DFT results

Crystal; Space group; System; Theory; Result
tetragonal ZrVSb; I4/mmm; -; DFT-LDA; density of states within about 0.2 eV of the Fermi level 0.625 states/eV per atom
tetragonal HgTa₂O₆; P4₂/mnm; +3% (001) biaxial strain, out-of-plane dimension fixed; SevenNet-l3i5 (machine-learned potential); "energy relative to the unstrained cell 26.48 meV/atom; mean in-plane stress, positive in tension 9.923 GPa"
tetragonal CaAg₂Ge₂; I4/mmm; (001) plane strained biaxially by +3%; r2SCAN meta-GGA; "density of states within about 0.2 eV of the Fermi level 0.295 states/eV per atom; energy relative to the unstrained cell 10.65 meV/atom; mean in-plane stress, positive in tension 2.613 GPa"
tetragonal Ti₇Cr; I4/mmm; -; HSE06 hybrid DFT; density of states within about 0.2 eV of the Fermi level 1.185 states/eV per atom
tetragonal VCoGe₂; P4/nmm; (001) plane strained biaxially by -0.5%; optB88-vdW; "density of states within about 0.2 eV of the Fermi level 0.804 states/eV per atom; energy relative to the unstrained cell 0.571 meV/atom; mean in-plane stress, positive in tension -1.351 GPa"
trigonal NbVS₂Se₂; P3̄m1; spin polarisation off; rVV10+SOC; density of states within about 0.4 eV of the Fermi level 0.639 states/eV per atom
tetragonal NbAlMo₆; P4/mmm; -; GGA-PBEsol; volume 15.5 Å³/atom
monoclinic In₄Ga₄SeSTe₆; Pm; -; PET-MAD-S 1.6 (machine-learned potential); formation energy -0.34 eV/atom